cubic diamond (C), point defect C(i), net spin 0 μB at charge 0 and 1 μB at charge -1 by HISS (remark: the spin is unsure; may be a broken-symmetry spin state; such values missed their lab check) => emission width at 0 K (electron capture at charge 0) 0.18 eV, emission width at 0 K (hole capture at charge -1) 0.19 eV
diamond cubic Si (space group Fd-3m), Au on Si's site next to Sn on Si's site, net spin 2 μB at charge +1 and 1 μB at charge 0 by DFT-HSE06 (remark: the spin is unsure; such values missed their lab check) => emission width at 0 K (electron capture at charge +1) 0.11 eV, emission width at 0 K (hole capture at charge 0) 0.11 eV
alpha-Al2O3 (space group R-3c, No. 167), point defect Fe(i), net spin 3 μB at charge +1 and 2 μB at charge 0 by DD-r²SCAN (remark: such values missed their lab check) => emission width at 0 K (hole capture at charge 0) 0.79 eV
4H-SiC, C(Si)-V(Si) complex, on the hexagonal site of Si and the quasi-cubic site of Si, net spin 2 μB at charge 0 and 3 μB at charge -1, in a metastable form at charge 0 by DFT-HSE06 (remark: may be a broken-symmetry spin state; the spin is unsure; such values missed their lab check) => emission width at 0 K (electron capture at charge 0) 0.32 eV, emission width at 0 K (hole capture at charge -1) 0.32 eV
baddeleyite (ZrO2), point defect Bi(Zr), net spin 0 μB at charge +1 and 1 μB at charge 0 by DFT-HSE06 (remark: one charge is never the lowest (negative U); the host also self-traps holes; such values missed their lab check) => emission width at 0 K (hole capture at charge 0) 0.57 eV
2H-AlN, point defect Tc(Al), net spin 2 μB at charge +2 and 1 μB at charge +1 by HISS (remark: such values missed their lab check) => emission width at 0 K (electron capture at charge +2) 0.51 eV, emission width at 0 K (hole capture at charge +1) 0.51 eV
HfZrO4 (space group Pc, No. 7), point defect N(O), on the O site with 2 Hf + 2 Zr neighbours at a mean 2.19 Å, net spin 0 μB at charge +7 and 1 μB at charge +6, in a metastable form at charge +6 by HISS (remark: it has rearranged away from the named sites; one charge is never the lowest (negative U); an unsure charge correction; a lower structure may be missing; the host also self-traps holes; such values missed their lab check) => emission width at 0 K (hole capture at charge +6) 0.57 eV
zinc-blende GaAs (space group F-43m), Si on As's site next to a vacancy of As, net spin 0 μB at charge +2 and 1 μB at charge +1 by DD-r²SCAN (remark: one charge is never the lowest (negative U); such values missed their lab check) => emission width at 0 K (electron capture at charge +2) 0.11 eV